TaI₃Br (C2/m, #12) by HSE06+D3(BJ) => bulk modulus K 21 GPa
RhCoCr₄ (F4̄3m, #216) by r²SCAN => bulk modulus K 258 GPa
NbAlPb₂O₆ (Fm3̄m, #225) by PBEsol => bulk modulus K 186 GPa
HgPb₃Te₄ (P1̄, #2), P-1 order by PET-OMat-S (machine-learned potential) => bulk modulus K 24 GPa